Simulation summary

| Compound | Symmetry | Theory | Elastic modulus c11 [GPa] | Elastic modulus c12 [GPa] | Elastic modulus c13 [GPa] | Elastic modulus c22 [GPa] | Elastic modulus c23 [GPa] | Elastic modulus c33 [GPa] |
|---|---|---|---|---|---|---|---|---|
| Sc4GeTeSe2 | P2/m, no. 10 | r²SCAN | 139 | 42.5 | 49.8 | 142 | 52.2 | 131 |